First-principles data

At the ωB97M-V//ωB97X-D3(BJ) level, gaseous SnMe3(O2CH) (name: (formato)trimethyltin) shows a Sn 5p contribution to the orbital occupied by the extra electron in the rearranged anion of 41 %, a Sn 5s contribution to the orbital occupied by the extra electron in the rearranged anion of 21 %, a C 2p contribution to the orbital occupied by the extra electron in the rearranged anion of 15 %, an O 2p contribution to the orbital occupied by the extra electron in the rearranged anion of 10 %, a H 1s contribution to the orbital occupied by the extra electron in the rearranged anion of 6 % and a √⟨r²⟩ for the orbital holding the added electron in the rearranged anion of 2.1 Å. According to ωB97M-V//ωB97X-D3(BJ), gaseous SnMe3(Me-amd) (name: (N,N'-dimethylacetamidinato)trimethyltin) (remark: the ion is at best metastable) has a Sn 5p contribution to the orbital occupied by the extra electron in the rearranged anion of 35 %, a Sn 5s contribution to the orbital occupied by the extra electron in the rearranged anion of 20 %, a C 2p contribution to the orbital occupied by the extra electron in the rearranged anion of 15 %, a N 2p contribution to the orbital occupied by the extra electron in the rearranged anion of 14 %, a H 1s contribution to the orbital occupied by the extra electron in the rearranged anion of 5 % and a C 2s contribution to the orbital occupied by the extra electron in the rearranged anion of 4 %.